triclinic C<sub>24</sub>H<sub>20</sub>CuN<sub>14</sub>O<sub>6</sub> (space group P-1) by hybrid DFT (HSE06) => calculated lowest direct bandgap 3.59 eV
tetragonal ZrRhIrGa (space group I-4m2) by DFT (r2SCAN) => shear modulus of elasticity 81.9 GPa, elastic modulus 218 GPa, transverse contraction ratio 0.33, ρ 12.1 g/cm^3, hydrostatic bulk modulus 211 GPa, A^U 0.76
orthorhombic CoRh<sub>4</sub>Pt<sub>5</sub> (space group Pmmm) by DFT (r2SCAN) => resistivity–mean free path product along the worst axis 17.9 ×10⁻¹⁶ Ω m²
Sc4PtGeO (space group Cmcm) by DFT (r2SCAN) => volume 17.9 Å3/atom
trigonal NiTcBr<sub>6</sub> (space group P-31m) by r²SCAN+U+rVV10 => conduction-band effective mass 3.20 m₀
Ag4Al7 (space group P1) by DFT (r2SCAN) => stiffness coefficient c<sub>11</sub> 146 GPa, stiffness coefficient c<sub>12</sub> 73.6 GPa, stiffness coefficient c<sub>13</sub> 74.7 GPa, stiffness coefficient c<sub>22</sub> 138 GPa, stiffness coefficient c<sub>23</sub> 79.2 GPa, stiffness coefficient c<sub>33</sub> 139 GPa
TbHoNCl3 (space group C2/m) by r²SCAN+rVV10 shifted to the HSE06 gap => real part of the refractive index at 589 nm with the electric field 25° off the a axis 2.01, RI at 589 nm (along b) 2.07, index of refraction at 589 nm for light polarized 54° from the c-axis 2.08
trigonal Ti<sub>3</sub>GeCN (space group P-3m1) by DFT (r2SCAN) => electronic DOS at the Fermi energy 0.34 per eV per atom